Computed values

Q: What does r2SCAN+rVV10 give for the reaction O-H* + TiCl4 → O-TiCl3* + HCl at a full inhibitor layer of acetic acid (bound by AcOH + OH* → C2H3O2* + H2O; 3.4 per nm²) on amorphous SiO2 with 4.1 OH/nm² (1.45 nm² cell) (remark: not checked against measurements; one patch of a glass that a learned potential made; the slab has a lower form)?
A: The TS energy relative to separated reactants is 0.54 eV, the reaction barrier from the adsorbed state is 1.39 eV, the reaction energy with the products still adsorbed, referenced to the separated reactants is -0.05 eV and the ΔE_r for non-interacting reactants going to non-interacting products is 0.15 eV.

Q: What does r2SCAN+rVV10 give for the reaction Ru(EtCp)(dmpd) → C14H19Ru* + H* (by C-H scission; Ru(EtCp)(dmpd) = (2,4-dimethylpentadienyl)(ethylcyclopentadienyl)ruthenium) at a full inhibitor layer of aniline (bound by aniline → C6H6N* + ½ H2; 1.9 per nm²), less one molecule per cell, on bare Ru(0001) surface (1.57 nm² cell) (remark: not checked against measurements)?
A: The TS energy relative to separated reactants is -1.25 eV, the reaction barrier from the adsorbed state is 0.18 eV, the transition-state destabilization by the inhibitor (positive if raised), inhibited minus uninhibited surface at their respective best sites is 0.40 eV and the reaction energy with the products still adsorbed, referenced to the separated reactants is -2.10 eV.

Q: What does rev-vdW-DF2//r2SCAN+rVV10 give for the reaction [C6H6N]* + WCl5 → Cl* + [C6H6N]WCl4 at a full inhibitor layer of aniline (bound by aniline + OH* → C6H6N* + H2O; 4.5 per nm²), less one molecule per cell, on amorphous Al2O3 with 7.2 OH/nm² (1.11 nm² cell) (remark: not checked against measurements; one patch of a glass that a learned potential made; the slab has a lower form)?
A: The TS energy relative to separated reactants is 0.04 eV, the reaction barrier from the adsorbed state is 0.60 eV and the ΔE_r for non-interacting reactants going to non-interacting products is -0.48 eV.

Task: estimate the rev-vdW-DF2//r2SCAN+rVV10 result for the reaction RuO4 → RuO4* (in which the surface's Si-N bond parts) at a full inhibitor layer of HCOOH (bound by HCOOH + NH2* → CHO2* + NH3; 4.3 per nm²) on non-crystalline Si3N4 with 4.3 surface NH2 and 4.3 surface NH per square nanometer (1.16 nm² cell) (remark: not checked against measurements; from a constrained structure, not a true saddle; its edge-sharing tetrahedra may be unusually reactive; one patch of a glass that a learned potential made; other bonds change too; the slab has a lower form).
Answer: TS energy relative to separated reactants 3.28 eV, reaction barrier from the adsorbed state 3.72 eV and transition-state destabilization by the inhibitor (positive if raised), inhibited minus uninhibited surface at their respective best sites 2.95 eV

Q: What does optB88-vdW//r2SCAN+rVV10 give for the reaction Mo(NtBu)2(NMe2)2 → Mo(NtBu)2(NMe2)* + NMe2* (Mo(NtBu)2(NMe2)2 = bis(tert-butylimido)bis(dimethylamido)molybdenum) at a full inhibitor layer of butanal (bound by butanal → C4H7O* + ½ H2; 5.6 per nm²), less one molecule per cell, on TiN (100), bare (1.78 nm² cell) (remark: not checked against measurements; an unconfirmed saddle)?
A: The TS energy relative to separated reactants is 1.26 eV, the reaction barrier from the adsorbed state is 2.34 eV and the transition-state destabilization by the inhibitor (positive if raised), inhibited minus uninhibited surface at their respective best sites is 3.88 eV.

Q: What does rev-vdW-DF2//r2SCAN+rVV10 give for the reaction Mo(MeCp)(CO)2(NO) → Mo(MeCp)(CO)(NO)* + CO* (Mo(MeCp)(CO)2(NO) = dicarbonyl(methylcyclopentadienyl)(nitrosyl)molybdenum) at a full inhibitor layer of acetic acid (bound by AcOH → C2H3O2* + ½ H2; 7.4 per nm²) on bare W(110) (1.48 nm² cell) (remark: not checked against measurements; the inhibitors move aside, over an unknown barrier)?
A: The TS energy relative to separated reactants is 1.70 eV, the reaction barrier from the adsorbed state is 2.13 eV and the transition-state destabilization by the inhibitor (positive if raised), inhibited minus uninhibited surface at their respective best sites is 7.49 eV.